Computed values

We ran r2SCAN on HSE06 geometries on the Ga$_\text{Si}$-O$_\text{i}$ associate in 4H-SiC (#186) (4H polytype, charge 0, spin 1/2, on the quasi-cubic site of Si, about Cs symmetry, nucleus: C with 3 Si at 1.86 to 1.88 Å and 1 Ga at 1.96 Å, 3.11 Å from the atom with the most spin) (remark: in a test radical the isotropic part was over 25% off the all-electron value) and found that its A$_{iso}$(¹³C) is 31.4 MHz and its ¹³C anisotropic hyperfine parameter b (A∥ = a + 2b) is 5.13 MHz. When the N$_\text{C}$-O$_\text{C}$ associate in C (#227) (charge 0, spin 1/2, about Cs symmetry, nucleus: C with 4 C at 1.49 to 1.55 Å, 1.49 Å from the atom with the most spin) is calculated with PBEsol on HSE06 geometries, the A$_{iso}$(¹³C) is -14.0 MHz, the ¹³C anisotropic hyperfine parameter b (A∥ = a + 2b) is 1.07 MHz and the N↑ − N↓ in the atom's Voronoi cell is 0.001 electrons.